Computed values

According to HSE06 hybrid DFT, B on C's site next to Si on C's site in C (Fd-3m) (in its lowest form at each charge) (remark: the pair may not be bound) has a relaxation volume at charge -1, Fermi level at the top of the valence band of 10.6 Å^3, a defect relaxation volume in charge state -1 at EF = E_CBM of 9.8 Å^3, a linear strain dependence of the formation energy under in-plane biaxial tension on (001), defect charge -1, Fermi level pinned at the valence band edge of -549 meV/%, a strain derivative of the defect formation energy for uniaxial stress along [110] (tensile strain positive), charge state -1, EF at the VBM, minimum over defect orientations of -274 meV/% and a max ∂E_form/∂ε for [110] uniaxial stress, tension positive, maximum taken over orientations, charge state q = -1, εF = VBM of -270 meV/%.

At the DD-RSH-CAM level, tin replacing tellurium in zinc-blende CdTe (remark: a charge may not be stable; a further charge may be stable) shows a highest stable charge q of 4 e and a q_min (lowest stable charge state) of -2 e.

According to HSE06 hybrid DFT, C on O's site near the interface of amorphous SiO2 on amorphous InGaZnO4 (model 2) (6.6 Å into the amorphous InGaZnO4 from interface 1) (remark: one site in one model; shallow levels aren't counted; includes a wider rearrangement of the stack) has a stable charge state q for any EF in the a-InGaZnO4 gap of 4 e.

At the harmonic transition-state theory on r2SCAN+rVV10//rev-vdW-DF2 level, the dissociation of adsorbed MoO(OH)Br2 into adsorbed MoO2Br2 and H on Mo/N-terminated β-Mo2N(001) (remark: the same calculation in rev-vdW-DF2 missed its lab check on barriers) shows a 200 °C forward rate constant, log10(k/s⁻¹) of 4.0, a 300 °C forward rate constant, log10(k/s⁻¹) of 5.5, a 400 °C forward rate constant, log10(k/s⁻¹) of 6.6 and a base-10 logarithm of the per-site reverse rate constant in s⁻¹ at 300 °C and unit coverages of -2.6.

At the RPBE on rescaled rev-vdW-DF2 geometries level, Si_Ti in Ti(0001) (site depth 2.2 Å) (remark: the same calculation in rev-vdW-DF2 missed its lab check on pure metals; magnetic, but relaxed without spin) shows a substitution energy of Si for Ti relative to bulk Si and bulk Ti of -1.40 eV and a ΔE_seg (this site minus the equivalent site at 4.5 Å depth) of 0.14 eV.

At the r2SCAN ΔSCF on HSE06 geometries level, a Ge atom (bonded to 4 O at 1.72 to 1.75 Å; 5.0 Å into the amorphous GeO2 from the interface) in a stack of GeO2/Ge(001) structure after nitridation (remark: atoms' shifts narrowly missed their lab check; one small model of the interface; includes this model's interface dipole) shows a germanium 2p binding energy minus its average over the interior of the Ge layer of 2.14 eV.

At the HSE06-D3(BJ)//r2SCAN+rVV10 level, the reaction GeH4(g) → GeH3* + H* (dissociative adsorption) at the two atoms of one dimer (bare Si and bare Si) on clean Si(001)-(2×1) surface with a nearby As atom in the nearest equivalent top site without a bond to the reaction site (2.36 nm² cell) (remark: r2SCAN+rVV10 missed its lab check on barriers) shows an Ea from the adsorbed state of 0.32 eV, a ΔE‡ measured from the infinitely separated reactants of -0.18 eV and a reverse activation barrier Ea(rev) of 2.35 eV.

At the r2SCAN meta-GGA level, charge-compensated Y/Gd co-doped polar orthorhombic Hf0.5Zr0.5O2 (Pca2_1) with Y on 3.12% and Gd on 3.12% of cation sites and vacancies on 1.56% of O sites (stress-free, one quasi-random Hf15Zr15YGdO63 cell, uniform polarization reversal through the tetragonal structure) (remark: the same calculation in r2SCAN+rVV10 missed its lab check; real films switch at far lower fields) shows an Ec,int from the path's maximum slope, forward direction of 11.9 MV/cm and a theoretical intrinsic coercivity from the steepest slope of the polarization-reversal path, backward of 8.3 MV/cm.

At the DFT (PBEsol) level, titanium replacing gallium in rhombohedral GaInZnO4 (R3m, rhombohedral) (ordered model, charge +1) (remark: its small supercell probably lowers the symmetry) shows a separation between the titanium atom and each of its 3 nearest oxygen atoms of 1.87 angstrom, a force constant k of the Ti–O stretch (3 nearest O atoms) of 12.1 eV/Å², a d(Ti–O) for the 4th nearest O atom of 1.96 angstrom, a Ti–O stretching force constant for the 4th nearest O atom of 4.5 eV/Å², a d(Ti–O) for the 5th nearest O atom of 1.98 angstrom and a Ti–O stretching force constant for the 5th nearest O atom of 4.3 eV/Å².

According to HSE06 hybrid DFT, an oxygen vacancy in a TaN(001)/a-Al2O3/TaN(001) electrode stack (5.2 Å from the electrode's outer plane at interface 1, in the amorphous Al2O3, at a site bonded to 3 Al, 8.0×10¹³ per cm²) (remark: one site in one model; unstable Bader basins) has an electron transfer to the electrode from the defect (QTAIM/Bader), number of electrons of 0.06.

According to HSE06 hybrid DFT, wurtzite AlN with B on 25% of the cation sites, with the dopants filling adjacent basal planes in turn (stress-free, Al36B12N48 cell, single domain) (remark: not checked against measurements) has a stiffness matrix element C11 of 357 GPa, a stiffness matrix element C12 of 116 GPa, a stiffness matrix element C13 of 117 GPa, a stiffness matrix element C33 of 414 GPa and a stiffness matrix element C44 of 115 GPa.

At the ωB97M-V//r2SCAN+rVV10 with a CCSD(T) cluster correction level, the reaction Si-H* + B2H6 → Si-B2H5* + H2 (ligand exchange on a hydrogen-ended surface) on Si(100)-(2×1) with H-Si-Si-H surface dimers (1.18 nm² cell) (remark: not checked against measurements; other bonds change too) shows an Ea from the adsorbed state of 1.56 eV, a ΔE‡ measured from the infinitely separated reactants of 1.30 eV, a reverse barrier from the adsorbed products of 1.36 eV and a maximum uphill energy along the full pathway through desorption, from any state to any later one of 1.60 eV.

According to LDA on r2SCAN geometries, 1/2[1-10](111) slip in cubic ZnS (F-43m, cubic) (in the shuffle set, under 2% compressive biaxial strain in the plane) (remark: not checked against measurements) has a γus (normal relaxation only) of 951 mJ/m².

At the r2SCAN meta-GGA level, migration of the silicon interstitial in trigonal Ta2C (P-3m1, trigonal) shows a Bader charge on Si at the saddle point of -0.31 e, a m_Si at the TS of 0.0 μB, a V_rel (saddle point) of 18.9 Å^3, a shortest Si–C separation in the transition-state geometry of 1.90 angstrom and a shortest Si–Ta separation in the transition-state geometry of 2.35 angstrom.

At the transition-state theory on rev-vdW-DF2//r2SCAN+rVV10 level, the reaction Ru(tmm)(CO)3 → Ru(tmm)(CO)3* (between the inhibitors; Ru(tmm)(CO)3 = tricarbonyl(trimethylenemethane)ruthenium) at a full inhibitor layer of bis(dimethylamino)dimethylsilane (bound by SiMe2(NMe2)2 → SiC6H17N2* + ½ H2; 2.0 per nm²) on Mo(110) (clean surface) (1.54 nm² cell, gas at 10 Pa) (remark: not checked against measurements; from a constrained structure, not a true saddle; the inhibitors move aside, over an unknown barrier; the top may be a constrained point on the way into the layer; with estimated vibrations) shows a log10 of the site-normalised net rate (s⁻¹) at 150 °C, parallel reactions not considered of 0.4, a log10 of the site-normalised net rate (s⁻¹) at 250 °C, parallel reactions not considered of -0.2 and a log10 of the site-normalised net rate (s⁻¹) at 350 °C, parallel reactions not considered of -0.6.

According to transition-state theory on optB88-vdW//r2SCAN+rVV10, the reaction [C4H10O3P]H* + Hf(NMe2)4 → [C4H10O3P]Hf(NMe2)3* + HNMe2 (Hf(NMe2)4 = tetrakis(dimethylamido)hafnium) at a full inhibitor layer of butylphosphonic acid (bound by BuPO3H2 + OH* → PC4H10O3* + H2O; 3.4 per nm²), less one molecule per cell, on amorphous TiO2 with 4.1 OH per nm² (1.46 nm² cell, gas at 10 Pa) (remark: not checked against measurements; an upper limit; one patch of a glass that a learned potential made; the reference layer relaxed to a lower form; with estimated vibrations) has an Arrhenius desorption energy E_des of the gaseous product, T = 250 °C of 0.71 eV, a log10 of the rate coefficient for desorption of the gaseous product in s⁻¹ at 250 °C of 10.7 and a log10 of the reaction probability at 250 °C of 0.0.